Computed values

HSE06 hybrid DFT gives LiNbO3-type lithium metatantalate (+4.5% biaxial (0001) strain at constant perpendicular cell length) a theoretical electronic band gap of 5.1 eV. In the lab, unstrained LiTaO3 (R3c) shows a band gap of 4.7 eV. vdW-DF3-opt2 predicts that GaNaGeS₄ in I4̄, #82 has a theoretical electronic band gap of 2.5 eV. evGW@r²SCAN predicts that 9R-zinc(II) sulfide in R3m, #160 has a theoretical electronic band gap of 4.1 eV. As measured, ZnS (phase not stated) has a band gap of 3.7 eV (bulk). DFT-LDA predicts that HgZn₄MgO₆ in C2, #5 has a theoretical electronic band gap of 0.2 eV. MS2 predicts that CaNaBN₂ in I4̄m2, #119 has a theoretical electronic band gap of 2.0 eV. HISS gives Cu₃SrSi₂ in P6/mmm, #191 (constrained to the SrPt₃Si₂ lattice) a theoretical electronic band gap of 0.0 eV. evGW0@r²SCAN predicts that Mg2Pb4Se5Te in P3m1 has a theoretical electronic band gap of 1.5 eV. MS0 predicts that Pb₃SnF₄Br₄ in Cm, #8 (-1.6% [010] uniaxial strain) has a theoretical electronic band gap of 2.7 eV.